Calculated properties

* zinc blende BP, calcium-for-boron substitution (Ca_B): DD-RSH-CAM distance from the Ca atom to its nearest neighbour, P (charge +1) 2.38 Å, displacement of the Ca atom from the lattice site (charge +1) 0.88 Å, distance from the Ca atom to its nearest neighbour, P (charge 0) 2.41 Å, displacement of the Ca atom from the lattice site (charge 0) 0.86 Å, distance from the Ca atom to its nearest neighbour, P (charge -1) 2.45 Å, displacement of the Ca atom from the lattice site (charge -1) 0.85 Å